First-principles data

Q: What does OFR2 give for L12 MnPt3 (Pm-3m) (+2% biaxial strain in the (111) plane)?
A: The calculated Eg is 0.00 eV.

Q: What does GW (G0W0@r2SCAN) give for MgCO3 (P321) (+2% uniaxial strain along [0001], other dimensions held)?
A: The calculated Eg is 8.37 eV.